{"formula": "Pt2TiZn", "sg": "No. 139", "case": "(112) face", "xc": "r2SCAN", "electron work function [eV]": 4.52}